Formula  Space group  System  Functional  Density of states within about 0.4 eV of the Fermi level [states/eV per atom]
ZrTa₂Si₆  C222, No. 21  -  LDA+SOC  0.245
W₂CTa  R3̄m, No. 166  point defect In_Ta, 1 in 7  PBEsol  0.508